Computed values

A Ni-for-Co substitution (6-fold site) in Co7Ge6Hf4 in Im-3m (1 in 14) was studied in HSE06, where its substitution energy equals -0.38 eV.